Computed values

the TaN (100) [Fm-3m]/MgO2H2 (0001) [P-3m1] interface was studied in r2SCAN+rVV10, where its smallest cross-interface atomic separation equals 1.95 Å and its potential step due to the interface dipole equals 1.33 eV.